First-principles data

non-crystalline In–Ga–Zn oxide with [In]:[Ga]:[Zn] = 5:1:3, O atom (bonded to 2 In and 2 Zn; 2.90 Å from the defect) at an O vacancy with one H 2.5 Å away (charge -1; as H on metal; the missing O was bonded to 2 In, 1 Ga and 1 Zn; the metals nearest to the vacant site are In at 1.8 Å, In at 1.9 Å, In at 2.7 Å, In at 3.3 Å and Ga at 3.6 Å); LAK on r2SCAN geometries (remark: such values missed their lab check; a learned potential made the glass; it may ionize in a larger cell; metals trap two of the electrons, and in HSE06 such forms are almost never as stable as charge +1); C_Q(¹⁷O) -1.70 MHz
reaction Ti(CH3)2Cp2(g) + 2 SiHCl3(g) + 6 H2(g) → TiSi2(s) + 6 C2H4(g) + 6 HCl(g); ωB97M(2) with measured sublimation enthalpies and rev-vdW-DF2's formation energy of the solid (remark: the same calculation in ωB97M-V missed its lab check); 298 K reaction enthalpy 5.45 eV
wurtzite AlN in P63mc, No. 186, Zr–Hf defect pair (Zr_Al–Hf_Al), charge -1, spin 1/2, about Cs symmetry; HSE; combined contribution of all aluminum atoms to the net spin magnetisation 0.22 electrons; combined contribution of all hafnium atoms to the net spin magnetisation 0.20 electrons; combined contribution of all nitrogen atoms to the net spin magnetisation 0.28 electrons; combined contribution of all zirconium atoms to the net spin magnetisation 0.30 electrons
amorphous In-Ga-Zn oxide (In:Ga:Zn = 5:1:6), O atom (bonded to 1 In and 3 Zn at 2.00 to 2.11 Å), defect-free, quenched sample 5; LAK on r2SCAN geometries (remark: such values missed their lab check; a learned potential made the glass); C_Q(¹⁷O) 1.02 MHz